Calculated properties

Formula & Symmetry & Theory & Result \\
\hline
ScNb3O6 & P63/mcm & hybrid DFT (HSE06) & formation energy from the elements -2.84 eV/atom \\
Sr$_2$Pb & Fm$\bar{3}$m & DFT (r2SCAN) & density 4.85 g cm⁻³; decomposition energy (negative if stable) 22 meV per atom; cohesive energy E$_c$ 2.83 eV/atom \\
MoO3 & P31c & hybrid DFT (HSE06) & total magnetic moment per atom 0.00 Bohr magnetons per atom \\
Ti4V4Fe15Si9 & R3m & DFT (r2SCAN) & volume per atom 11.0 A^3/atom \\
Sc$_2$GeTe & R$\bar{3}$m & DFT (r2SCAN) & intermediate-to-maximum principal plasma frequency ratio 1; solar absorptance of a flat surface 56 %; daylight transmittance at a film thickness of 10 nm 35 %; −Re(ε)/Im(ε) at a wavelength of 532 nm 0.00; reflectance (532 nm) 39 %; 532 nm reflectivity contrast between light polarizations 8 points \\
sodium holmium tetrafluoride & C2/c & r2SCAN0 & volume per atom 12.9 A^3/atom \\
ordered ZnTe$_{0.5}$Se$_{0.5}$ & R3m & DFT (r2SCAN) & electronic contribution to the dielectric constant from r2SCAN 7.22 \\
Au2Be & I4/mmm & DFT-LDA & density 16.35 g cm⁻³; decomposition energy (negative if stable) -10 meV per atom; DOS at the Fermi level 0.24 per eV per atom \\
rubidium lead trifluoride & Amm2 & r2SCAN+rVV10 & density 5.68 g cm⁻³; cohesive energy E$_c$ 4.00 eV/atom \\
IrOs2SbTe5 & Pnma & DFT (r2SCAN) & density 10.40 g cm⁻³; decomposition energy (negative if stable) 59 meV per atom; cohesive energy E$_c$ 4.34 eV/atom \\
NaN3 & I4/mcm & DFT (r2SCAN) & volume per atom 12.4 A^3/atom \\
Pt$_2$Hg & P$\bar{3}$m1 & r2SCAN, intrinsic part, bands filled at 300 K & unconventional spin Hall conductivity (r²SCAN, spin polarisation along the spin flow) 295 ħ/e S/cm; intrinsic spin Hall conductivity calculated with r²SCAN 1399 ħ/e S/cm \\